DFT results

Task: estimate the rev-vdW-DF2 result for SiH2Cl2 adsorbed on bare NiAl(110) (coverage 1.08 per nm², intact) (remark: the same calculation in r2SCAN+rVV10 missed its lab check; partly dissociated, with a bond stretched by over 18%).
Answer: adsorption energy (negative if bound) -1.04 eV

Task: estimate the ωB97M-V//ωB97X-D3(BJ) result for the PF3⁻ + Rh(PF3)3 fragmentation channel of gas-phase Rh(PF3)4⁻ (remark: not checked against measurements).
Answer: dissociation energy at 0 K 5.46 eV

Task: estimate the r²SCAN result for Sn at the (11-21)[1-100] symmetric tilt grain boundary in hcp Ru (1.19 solute atoms per nm²) (remark: this method missed its lab check).
Answer: segregation energy from its most stable site in bulk Ru (negative if bound) (most stable site) -0.53 eV

Q: What does HSE06 on r²SCAN geometries give for the cubic stacking band of 4 layers on (0001) in gallium nitride (GaN) [P63mc] (for the two interfaces together) (remark: not checked against measurements)?
A: The fault energy is 144 mJ/m².